DFT results

BaRh2GeP in I4mm, (001) slab, outermost layer a half layer of Ba, subsurface P by r2SCAN → work function φ 1.73 eV
MgZrNi2Bi2 in I-42d, (110) slab, outermost layer MgZrNi2Bi2, subsurface MgZrNi2Bi2, from the bulk band edges by HSE06 → electron affinity (EA) 3.52 eV